Simulation summary

Al located at the Σ7 (321)[-111] symmetrical tilt grain boundary in body-centred cubic Mo, area per solute atom of 0.93 nm² / DFT-r2SCAN (remark: only its sign was checked against measurements) / change in Griffith work of interfacial separation per solute atom (Rice-Wang, negative if embrittling), solute at the energetically preferred site on either fracture surface -0.55 eV / W_sep(segregated) − W_sep(clean), solute at the lowest-energy site on either fracture surface -0.09 J/m²